Computed values

According to SCAN+rVV10, monoclinic Nb₂TeS₂ (Cm, monoclinic) (remark: doubtful: it includes the strain energy of another functional's geometry) has an enthalpy of formation of -0.97 eV atom⁻¹. At the hybrid DFT (HSE06) level, InGaZnO4 (Cm) shows an onset energy of strong light absorption (abs. coeff. 10/μm) of 4.602 eV, a power reflection coefficient at 589 nm of 9.958 %, a real refractive index (589 nm) of 1.922, an absorption index k at 589 nm of 0.000, a real refractive index (193 nm) of 2.050 and an absorption index k at 193 nm of 0.373. According to r²SCAN+SOC, the orthorhombic PtSbSe(0 1 0) surface (Pmn2₁, orthorhombic) (slab thickness = 5.2 Å) has a WF of 4.19 eV. At the r²SCAN+rVV10 level, hexagonal Co₆ZrSi₄ (P-6m2, hexagonal) shows an average DOS within approximately ±0.4 eV of the Fermi level of 0.588 states/eV per atom. At the hybrid DFT (HSE06) level, orthorhombic CaEuFe₄Si₄ (Cmmm, orthorhombic) (remark: doubtful) shows an arithmetic mean of the Voigt and Reuss shear moduli of 61.11 GPa, a Young's modulus E in the Hill approximation of 147.2 GPa, a highest phonon frequency at q = 0 for the cell used in the calculation of 424.0 1/cm, a VRH Poisson's ratio of 0.204, a v_L (polycrystal) of 5.668 km s⁻¹ and a v_t (polycrystal) of 3.455 km s⁻¹. At the hybrid DFT (HSE06) level, orthorhombic MgPdF₄ (Cmmm, orthorhombic) (remark: doubtful) shows a computed E_gap of 1.00 eV. According to DFT-PBEsol, monoclinic Mg₃Zn₃S₅Se (Cm, monoclinic) has a bulk modulus K of 65 GPa. At the hybrid DFT (HSE06) level, monoclinic CoPdPt₂Cu₁₀ (Pm, monoclinic) (remark: doubtful: it includes the strain energy of another functional's geometry) shows an enthalpy of formation of -0.08 eV atom⁻¹. At the DFT (r2SCAN) level, Ti3Ta2Ru4Co (P4mm) shows a cell volume per atom of 14.6 Å³/atom. According to MS-PBEl, a neutral hydrogen interstitial defect in monoclinic Sc₄GaAl₃N₈ (Cm, monoclinic) (32-atom cell, μ_i = μ_i(pure element)) (remark: doubtful: it includes the strain energy of another functional's geometry) has a formation energy of 2.13 eV. At the DFT (r2SCAN) level, the tetragonal RhNi₄Cu₄(0 0 1) surface (I4/mmm, tetragonal) (slab thickness = 5.3 Å) (remark: doubtful: it includes the strain energy of another functional's geometry) shows a surface energy σ of 2.09 J/m2. According to DFT (r2SCAN), tetragonal V₄Mo₅ (I4/mmm, tetragonal) has a cell volume per atom of 14.5 Å³/atom. According to DFT (r2SCAN), the monoclinic FePd₂Ni₆(0 0 1) surface (C2/m, monoclinic) (slab thickness = 10.8 Å) has a WF of 4.71 eV. At the hybrid DFT (HSE06) level, AcOBr (P4/nmm) shows a computed minimum vertical band gap of 5.500 eV. According to HSE03, the trigonal cobalt aluminide(11-20) surface (P3m1, trigonal) (slab thickness = 8.0 Å) has a computed E_gap of 0.00 eV. Measurements on bulk CoAl (Pm-3m) find a band gap of 0 eV (metallic, no gap). According to r²SCAN+D3(BJ), a neutral zinc monovacancy in rhombohedral V₂ZnN (R-3m, rhombohedral) (28-atom cell, μ_i = μ_i(pure element)) has a formation energy of 2.23 eV. According to DFT-PBEsol, tetragonal TlGa₃S₄ (I422, tetragonal) has an enthalpy of formation of -0.54 eV atom⁻¹. According to DFT-PBEsol, the orthorhombic TiRuSi(0 1 0) surface (Pnma, orthorhombic) (slab thickness = 3.9 Å) has a computed E_gap of 0.00 eV. At the DFT (LDA) level, iodine replacing tellurium (next to 1 Ca and 5 La) in tetragonal CaLa₄Te₅ (I4/m, tetragonal) (1 out of 15) (remark: doubtful: it includes the strain energy of another functional's geometry) shows an energy of substitution of 0.55 eV. At the TASK level, lead replacing titanium in hexagonal Ti₂AlN (P6₃/mmc, hexagonal) (2.78% Pb-doped) shows an average DOS within approximately ±0.4 eV of the Fermi level of 0.393 states/eV per atom. According to DFT (r2SCAN), the rhombohedral SrPdNiZn(11-20) surface (R3m, rhombohedral) (slab thickness = 8.5 Å) has a mean nearest-neighbour distance of 2.566 Å, a slab thickness between the outermost nuclei of 6.577 Å and a minimum distance between any two atoms of 2.405 Å. According to rev-vdW-DF2, monoclinic Zr₃S₃Se₂Te (Cm, monoclinic) has an enthalpy of formation of -1.46 eV atom⁻¹. At the DFT (r2SCAN) level, orthorhombic Ca₄MgTe₄S (Immm, orthorhombic) (remark: doubtful: the cell and its end members may not have kept one structure) shows an energy relative to the composition-weighted average of Ca₄MgS₅ and Ca₄MgTe₅ in their Immm forms of 33.60 meV per atom. According to MS-B86bl, a (110) thin film of Sc₂PtSn (ca. 9 Å thick, in the ordered crystal's own setting) has an average DOS within approximately ±0.2 eV of the Fermi level of 0.365 states/eV per atom. At the DFT-PBEsol level, the (110) surface of ScAuZnIn (F-43m) (11.7 Å film) shows a surface energy σ of 1.03 J/m2. According to DFT-PBEsol, arsenic replacing oxygen (3-fold site) in M-type yttrium tantalate (1 out of 16) has a M_tot per cell of 1 Bohr magnetons. According to DFT-PBEsol, the rhombohedral MgSc₄PdCu₂(11-20) surface (R-3m, rhombohedral) (slab thickness = 4.7 Å) has a surface energy σ of 1.24 J/m2. At the DFT (LDA) level, a neutral N interstitial in PdGa5 (I4/mcm) (24-atom cell, Pd-rich) (remark: doubtful: it includes the strain energy of another functional's geometry) shows a formation energy of -0.14 eV. According to DFT (r2SCAN), titanium replacing gallium in tetragonal Ga₂Se₂Te (I4₁md, tetragonal) (1 out of 16) has an energy of substitution of -0.38 eV. At the B1WC level, triclinic Zn₄As₇P (P1, triclinic) shows a computed E_gap of 1.85 eV. At the DFT-PBEsol level, HgP2 (P63/mmc) shows a bulk modulus K of 31 GPa. According to DFT-PBEsol, a neutral aluminum monovacancy (next to 6 Al, 1 Pt and 7 Rh) in orthorhombic Rh₅PtAl₆ (Cmmm, orthorhombic) (36-atom cell, μ_i = μ_i(pure element)) has a formation energy of 2.47 eV.